DFT results

Mg₂Y in I4₁/amd, (001)-oriented surface, 13.8 Å thick layer by GGA-PBEsol -> surface energy γ 0.96 J m-2
Ba₂TiRuO₆ in I4/mmm, neutral missing Ba atom (v_{Ba}), simulation box of 30 atoms by HISS -> M_tot per cell 8 μB, max. atomic spin moment m_s 1.783 μB
ordered MgAs₀.₅Sb₁.₅ in Cmc2₁ by HSE -> absorption edge at α = 10 μm⁻¹ 1.173 eV, optical reflectance for 589 nm light 30.30 %, refractive index at a wavelength of 589 nm 3.020, extinction coefficient k at 589 nm 1.082, refractive index at a wavelength of 193 nm 1.397, extinction coefficient k at 193 nm 2.169
CoAgAl₂ in I4̄m2, (100)-oriented surface, 9.1 Å thick layer by HSE -> theoretical energy band gap 0.00 eV
SrZnGa₂Sn in Imm2 by PET-OMat-S (machine-learned potential) -> volume 23.6 Å3/atom
ordered In₀.₂₅Ga₀.₇₅P in Amm2 by r²SCAN+SOC -> theoretical maximum bandgap in the neighbourhood of the Fermi energy 1.470 eV, theoretical energy of the lowest unoccupied state relative to the highest occupied state 1.470 eV
BaMgB₂O₅ in C2, Rb substituting for Ba (Rb_{Ba}), 1 out of 6 by DSH -> theoretical maximum bandgap in the neighbourhood of the Fermi energy 6.267 eV, theoretical energy of the lowest unoccupied state relative to the highest occupied state 1.349 eV, M_tot per cell 1 μB, max. atomic spin moment m_s 0.321 μB
Sr₃Au₄Cu₂ in C2/m by HSE -> N(E) within ~0.2 eV of E_F 0.322 states/eV per atom